* BaTiO3 (No. 2): HSE06 magnetic moment 0.0 μB per atom
* Cu4Ga (No. 87): r2SCAN ΔE_f -0.1 eV atom⁻¹
* CoSbSe (No. 61), (001) surface, slab: large: the study of adsorption in HSE06+D4 (starting from r2SCAN+rVV10's structures) HSE06-D4 adsorption energy of CO -1.79 eV
* Pb3Bi4Te6 (No. 166): r2SCAN+rVV10 bulk modulus B_0 39 GPa